Ca2RuNbO6 [C2/m] by PBEsol+DMFT -> largest local d moment surviving at long times in the paramagnet 0.883 μB, largest instantaneous d-electron local moment 1.389 μB